Calculated properties

(110) ordered PbSn2S1.5Se1.5 surface (P2/m), slab thickness = 10.8 Å / HSEsol / calculated E_gap 0.70 eV
Pd1 Se3 Sn1 Te1 (P21) / PET-MAD-S 1.6 (machine-learned potential) / V/N 27.4 Å³/atom
Ta2Co3Si (P63/mmc), (10-10) surface, 8.3 Å film / HISS / electron work function 4.38 eV
Hg1 Tb1 (Pm-3m) / PBEsol+SOC / magnetization M 2.90 μB per atom
NiSe (P63/m) / GAM (remark: doubtful: it includes the strain energy of another functional's geometry) / formation energy from the elements -0.04 eV per atom [experiment: NiSe (phase not stated): formation enthalpy = -0.306 eV/atom (298 K)]
Ag1 I3 Tl2 (R-3), bromine replacing iodine (1-fold site), 1 of 18 replaced / HSEsol / calculated widest band gap in the vicinity of the Fermi level 2.961 eV / calculated gap between the highest occupied and lowest unoccupied levels 2.961 eV
Co3 Ge4 Ni1 Pd4 (I-42m) / MS-PBEl / electronic density of states near the Fermi level (within about 0.4 eV) 0.495 states/eV per atom / electron spin polarization in an energy window around E_F -51.49 % / maximum local spin moment 1.295 μ_B
ordered BaZr0.5Ti0.5O3 (P4mm), tantalum replacing zirconium, 1 of 4 replaced / PET-OMat-S+D3(BJ) (machine-learned potential) / substitution energy E_sub 1.26 eV
Ag1 In2 Ni1 (Imm2) / r2SCAN / formation energy from the elements -0.06 eV per atom
Ga2 S1 Te2 (Imm2), neutral sulfur self-interstitial, 35-atom supercell, elemental reference states / PBEsol / formation energy E_f 0.90 eV
Al1 In2 P3 (Cmc21) / PBEsol / calculated E_gap 1.24 eV
zinc telluride (ZnTe) (P6422), (11-20)-oriented surface, slab thickness = 9.2 Å / HSE06 / calculated E_gap 1.31 eV [experiment: bulk ZnTe (F-43m): band gap = 2.26 eV (bulk)]
BeGeAs2 (I-42d), (110) surface, 11.4 Å film / HSE06 / ionization potential (IP) 5.43 eV
Pd8AgTe2 (C2/m) / PBEsol / a 14.68 Å / length of lattice vector b 4.070 Å / c 6.330 Å / density 11.30 g/cm^3 / nearest-neighbor distance averaged over all atoms 2.660 Å / lattice parameter β (conventional cell) 109.3 °
Cr1 Cu2 S4, iron replacing copper in a sheet, 1 of 8 replaced / r2SCAN (remark: doubtful) / total magnetic moment per cell 3 μ_B / maximum local spin moment 3.137 μ_B
P1 Ru1 Sr1 Zn1 (P4/nmm), neutral strontium vacancy, 32-atom supercell, elemental reference states / r2SCAN+rVV10 / formation energy E_f 2.88 eV
(100) Ag8 In3 surface (C2/m), slab thickness = 13.5 Å / LDA / electron work function 4.25 eV
Hf2Zr5TiC4N4 (C2/m) / HSE06 / electronic density of states near the Fermi level (within about 0.4 eV) 0.250 states/eV per atom
Al1 Cr1 Se3 (P21/m), 2D slab, 1-layer-thick film / rVV10 / electron band mass 0.84 m₀
Co2 Mo4 Nb5 Ti1 (I4mm) / HISS / electronic density of states near the Fermi level (within about 0.4 eV) 0.565 states/eV per atom
Cu2 O8 Sr5 (I4/mmm), neutral oxygen vacancy, supercell of 45 atoms / PBE0 (remark: doubtful: a hybrid seldom loses a moment, so this one has probably kept a false state from its start) / calculated widest band gap in the vicinity of the Fermi level 1.758 eV / calculated gap between the highest occupied and lowest unoccupied levels 1.758 eV / total magnetic moment per cell 0.000 μ_B / maximum local spin moment 0.665 μ_B
(110) Sb1 Te1 Y2 surface (P4/mmm), slab thickness = 15.3 Å / HSE06 / calculated E_gap 0.00 eV
Au7Ag6 (R-3m), Pb substituting for Ag (16-fold site), 1 in 24 / r2SCAN / a 5.490 Å / c 28.05 Å / mean dopant–neighbour distance over the 16 closest atoms 3.298 Å / volume change per atom 1.034 %
(11-20) ordered Cd0.8Zn0.2S0.8Te0.2 surface (R3m), slab thickness = 8.3 Å / r2SCAN+D3(BJ) / calculated E_gap 1.88 eV